Simulation summary

formula, symmetry, system, method, remark, formation energy [eV/atom], experimental value
PdAu6In, I4/mmm, -, GGA-PBEsol, -, -0.15, -
tetragonal Ti₃Fe₂Pd, P4/mmm, -, rSCAN, -, -0.32, -
VNi2Te6, C2/m, -, HSE, doubtful: it includes the strain energy of another functional's geometry, -0.37, -
Zr3PO, R-3, R-3 order with 62% unlike pairs, GGA-PBEsol, -, -1.55, -
Hf3RhFe2Al3, P-62m, -, GGA-PBEsol, -, -0.55, -
orthorhombic Ag₃PSe₄, Pmn2₁, -, optB88-vdW, doubtful: it includes the strain energy of another functional's geometry, -0.05, -
As2SeOBr2, Pm, -, rVV10, -, -0.61, -
triclinic AgInTeSe, P1, "P1 ordering, 58% unlike pairs", HSE, -, -0.48, -
monoclinic Sr₂HfAsO₆, P2₁/c, -, MACE-MPA-0 (machine-learned potential), -, -2.76, -
LaBr3, P63/mmc, -, LAK, doubtful: it includes the strain energy of another functional's geometry, -2.30, LaBr3 (P63/m): formation enthalpy -218.7 kcal/mol
hexagonal Cu₆AuSn, P6̄m2, -, SevenNet-l3i5 (machine-learned potential), -, 0.00, -
tetragonal Cu₅Ag₄, I4/m, -, MS-PBEl, doubtful: it includes the strain energy of another functional's geometry, 0.14, -
cubic SnSiC₄P₈, P4̄3m, -, r²SCAN, -, 1.42, -
monoclinic Ag₆AlSn₃, Cm, -, GGA-PBEsol, -, 0.02, -
GaAl2BP4, Imm2, -, r²SCAN, -, -0.09, -
monoclinic InGaAl₈As₄Bi₆, Pm, -, WC, -, -0.06, -